DFT results

rhombohedral ScAlPAs (R3m, #160) / HSE06 / formation energy from the elements -0.87 eV/atom